Computed values

1. HCl* → Cl* + H* on Si-terminated CoSi2(111) with 9.9 Cl/nm² preadsorbed, 1.12 nm² cell: harmonic transition-state theory on RPBE//rev-vdW-DF2 (remark: the layer has a lower arrangement that the search missed; the surface itself rearranges; counts from the reactant's rearranged layer; may include a further rebuilding of the surface) log10 of the reactive sticking probability at 300 °C, assuming no blocking by the layer -17.5